{"formula": "Cu4AlSi", "sg": "No. 38", "xc": "r²SCAN", "ΔHf [eV per atom]": -0.12}
{"formula": "AsCl2F", "sg": "Pnma", "xc": "HSE06+D3", "ΔHf [eV per atom]": -1.26}
{"formula": "Mg4VO5", "sg": "No. 166", "xc": "r2SCAN+U", "ΔHf [eV per atom]": -2.86}
{"formula": "AlTeBr", "sg": "Pbca", "xc": "HSE06+D3", "ΔHf [eV per atom]": -0.79}
{"formula": "Hg2VO3", "sg": "No. 12", "xc": "r²SCAN", "ΔHf [eV per atom]": -1.56}
{"formula": "Ga4OSe4", "sg": "No. 38", "xc": "r²SCAN", "ΔHf [eV per atom]": -0.90}
{"formula": "ZnBe4Te5", "sg": "I-4", "xc": "r2SCAN+rVV10", "ΔHf [eV per atom]": -0.47}
{"formula": "ZnBe2Se3", "sg": "No. 9", "xc": "r2SCAN+rVV10", "ΔHf [eV per atom]": -0.89}
{"formula": "Zn5Ga12O2N14", "sg": "No. 6", "xc": "r²SCAN", "ΔHf [eV per atom]": -0.64}
{"formula": "HBO2", "sg": "No. 9", "experimental value": "HBO2 (III, orthorhombic, Pnma): formation enthalpy -790.86 kJ/mol (298 K, alternative value)", "xc": "r²SCAN", "ΔHf [eV per atom]": -1.95}
{"formula": "GeSi2As3", "sg": "Cm", "xc": "r2SCAN+rVV10", "ΔHf [eV per atom]": -0.08}
{"formula": "GeSbTe", "sg": "No. 164", "xc": "r2SCAN+rVV10", "ΔHf [eV per atom]": -0.03}
{"formula": "TaNi4H4", "sg": "I4/m", "xc": "PBEsol", "ΔHf [eV per atom]": -0.16}
{"formula": "KYHf3CN4", "sg": "No. 186", "xc": "r²SCAN", "ΔHf [eV per atom]": -1.55}
{"formula": "beta-BaZn2P2", "xc": "HSE06", "ΔHf [eV per atom]": -0.79}
{"formula": "SiP", "sg": "P-6c2", "experimental value": "SiP (Cmc21): formation enthalpy -61.9 kJ/mol (298 K)", "xc": "r2SCAN+rVV10", "ΔHf [eV per atom]": -0.16}
{"formula": "RbNaAl2Te4", "sg": "No. 124", "xc": "r2SCAN+rVV10", "ΔHf [eV per atom]": -0.88}
{"formula": "AgSi2AsP2", "sg": "No. 44", "xc": "r²SCAN", "ΔHf [eV per atom]": -0.10}
{"formula": "CaSc7O4", "sg": "No. 160", "xc": "r²SCAN", "ΔHf [eV per atom]": -2.00}
{"formula": "NdScTe6", "sg": "No. 12", "xc": "r2SCAN+rVV10", "ΔHf [eV per atom]": -0.99}
{"formula": "ordered BSe0.5S0.5", "sg": "No. 198", "xc": "HSE06", "ΔHf [eV per atom]": 0.46}
{"formula": "rock-salt CrN", "experimental value": "formation enthalpy -121 kJ/mol (298 K)", "xc": "r²SCAN", "ΔHf [eV per atom]": -0.86}
{"formula": "BaIn2Te2", "sg": "No. 166", "xc": "rev-vdW-DF2", "ΔHf [eV per atom]": -0.84}
{"formula": "K6InO3", "sg": "No. 12", "xc": "r2SCAN+rVV10", "ΔHf [eV per atom]": -1.05}
{"formula": "Zr2TiS3Cl3", "sg": "No. 13", "xc": "r2SCAN+rVV10", "ΔHf [eV per atom]": -1.94}
{"formula": "NaNb2CO2", "sg": "No. 194", "xc": "r²SCAN", "ΔHf [eV per atom]": -1.81}
{"formula": "LiMgBi", "sg": "No. 65", "xc": "r²SCAN", "ΔHf [eV per atom]": -0.30}
{"formula": "Ag3Sn3Ge2P6", "sg": "No. 217", "xc": "HSEsol", "ΔHf [eV per atom]": -0.01}
{"formula": "Lu3Al2B3O12", "sg": "Ia-3d", "xc": "r²SCAN", "ΔHf [eV per atom]": -3.23}
{"formula": "ordered Ta3Ga0.5Al1.5", "sg": "No. 38", "xc": "r²SCAN", "ΔHf [eV per atom]": -0.30}
{"formula": "Sc6N5", "sg": "No. 12", "xc": "r²SCAN", "ΔHf [eV per atom]": -2.00}
{"formula": "Si2Te", "sg": "No. 63", "xc": "r2SCAN+D4", "ΔHf [eV per atom]": 0.00}